Simulation summary

compound	symmetry	case	theory	remark	result
ScNi3	Cmcm	(201) surface	r2SCAN meta-GGA	-	surface energy 2.07 J/m^2
MgIr2Be2	P4/mbm	-	r2SCAN meta-GGA	-	mean atomic volume 11.7 Å³ per atom
high-barium disilicate	-	(001) slab	r2SCAN meta-GGA	may be polar	surface energy 1.17 J/m^2
Zr$_4$Hg$_4$C$_3$	P$\bar{3}$m1	-	r2SCAN meta-GGA	-	crystal density 10.30 g/cc; cohesive energy 4.95 eV/atom; total density of states (TDOS) at E$_F$ 0.333 per eV per atom
MgZrN$_2$	R$\bar{3}$m	-	r2SCAN meta-GGA	-	crystal density 5.20 g/cc; formation energy with respect to competing phases 11 meV per atom; cohesive energy 5.84 eV/atom
Zn$_{14}$InGa$_3$O$_{20}$	P2/m	-	HSE06 hybrid DFT	-	calculated direct gap E$_g$^dir 2.70 eV
CaMnAlO4	Pnma	-	r2SCAN+U	-	mean atomic volume 10.1 Å³ per atom
Al$_2$W$_3$N$_6$	Cm	-	HSE06 hybrid DFT	-	calculated direct gap E$_g$^dir 1.91 eV; calculated band-gap energy (incl. SOC) 1.53 eV
Mn2FeGaAl2	P4/mmm	-	r2SCAN meta-GGA	the magnetic order is undecided	magnetic moment 0.00 μ_B/atom
Zr4Au2C3	P4/mmm	-	r2SCAN meta-GGA	-	shear modulus 97 GPa; Young's modulus E 245 GPa
Bi4SeS2	R-3m	-	r2SCAN+rVV10	-	E$_f$ -0.28 eV/atom
Cd$_3$B$_2$S$_6$	R$\bar{3}$	-	r2SCAN+rVV10	-	mean atomic volume 22.1 Å³ per atom
GeAsS$_3$Cl	C2/m	(001) slab	r2SCAN+rVV10	-	semilocal ionisation potential IP = E$_{vac}$ − E$_V$ 6.60 eV; CBM depth below vacuum (semi-local functional) 4.23 eV
LaRh$_2$P	Cmcm	-	r2SCAN meta-GGA	-	crystal density 8.52 g/cc; formation energy with respect to competing phases -16 meV per atom; cohesive energy 5.71 eV/atom; total density of states (TDOS) at E$_F$ 0.46 per eV per atom
KZr$_3$Te$_2$	P4/mmm	-	r2SCAN meta-GGA	-	magnetic moment 0.00 μ_B/atom
(CO2)5(BCl3)	R3	-	r2SCAN+rVV10	-	E$_f$ -1.31 eV/atom
Ni$_3$IrN	Pm$\bar{3}$m	(100) slab	r2SCAN meta-GGA	-	surface energy 1.87 J/m^2
Ba$_2$Ca(O$_2$)$_3$	C2/c	-	HSE06 hybrid DFT	-	calculated direct gap E$_g$^dir 3.92 eV; calculated band-gap energy (incl. SOC) 3.88 eV
HfMnP	Pnma	elements: metals	r2SCAN meta-GGA	-	lowest antisite pair formation energy 2.85 eV
Lu$_3$TaO$_7$	P$\bar{1}$	-	HSE06 hybrid DFT	-	calculated energy gap 5.09 eV
PtIn$_{14}$Ge$_6$S$_{28}$	P$\bar{1}$	-	r2SCANh	-	mean atomic volume 23.2 Å³ per atom
AuScO$_2$	P6$_3$/mmc	-	r2SCAN meta-GGA	-	magnetic moment 0.00 μ_B/atom
HfZn	Pm-3m	(210) surface	r2SCAN meta-GGA	-	surface energy 2.13 J/m^2
HfGeSe$_3$	Pnma	(001) slab	the study of adsorption in HSE06+D4 (starting from r2SCAN+rVV10's structures)	-	adsorption energy E$_{ads}$ of CO calculated using HSE06 with the D4 dispersion correction -0.19 eV